Simulation summary

Yb₂Ni₄SnPb (No. 123) by AM05 (remark: doubtful: it includes the strain energy of another functional's geometry) → ΔEf -0.2 eV atom⁻¹
Si₂GeN₄ (No. 11) by PBEsol → ΔEf -0.9 eV atom⁻¹
ZrOsFeSn (No. 215) by AM05 (remark: doubtful: it includes the strain energy of another functional's geometry) → ΔEf -0.3 eV atom⁻¹
CaHgBr₂ (No. 166) by optB88-vdW (remark: doubtful: it includes the strain energy of another functional's geometry) → ΔEf -1.7 eV atom⁻¹
ZrScIr₃In₂ (No. 6) by MACE-MPA-0 (machine-learned potential) → ΔEf -0.6 eV atom⁻¹
Ba₃SrZn₈Al₂Sn₆ (No. 42) by HSE06 → ΔEf -0.4 eV atom⁻¹
YInSe₃ (No. 160), two-dimensional (2D) nanosheet, thickness 1 layer by rev-vdW-DF2 (remark: doubtful: it includes the strain energy of another functional's geometry) → ΔEf -1.1 eV atom⁻¹
CuGa3P2Se2 (P-4m2) by r2SCAN → ΔEf -0.5 eV atom⁻¹
ZrRuNiIn (No. 216) by HSE06 (remark: doubtful: it includes the strain energy of another functional's geometry) → ΔEf -0.5 eV atom⁻¹
FeRhAl₂ (No. 123) by PBEsol → ΔEf -0.7 eV atom⁻¹
BiInSb₂Te₆ (No. 6) by rev-vdW-DF2 → ΔEf -0.2 eV atom⁻¹
Cs4IrO4 (C2/m) by r2SCAN → ΔEf -1.4 eV atom⁻¹
ZnHfN₂ (No. 166) by r2SCAN → ΔEf -1.1 eV atom⁻¹
Na₃TlI₄ (No. 65) by LDA (remark: doubtful: it includes the strain energy of another functional's geometry) → ΔEf -1.3 eV atom⁻¹
PtRhNiAl₃ (No. 139) by SevenNet-0 (machine-learned potential) → ΔEf -0.9 eV atom⁻¹
Ti₄InSiC₂ (No. 187) by vdW-DF2 (remark: doubtful: it includes the strain energy of another functional's geometry) → ΔEf -0.6 eV atom⁻¹